| Crystal | Symmetry | Method | Computed band gap [eV] |
|---|---|---|---|
| W2Cr3Mo | Amm2 | HSEsol | 0.00 |